First-principles data

Crystal	Space group	Method	Elastic constant C33 [GPa]	Elastic constant C44 [GPa]	Poisson's ratio (Hill average)	Longitudinal speed of sound in a polycrystal [km/s]	Transverse speed of sound in a polycrystal [km/s]	Elastic Debye temperature [K]
layered LiRhO2	R-3m	r2SCAN meta-GGA	172.0	40.50	0.314	5.807	3.023	477.2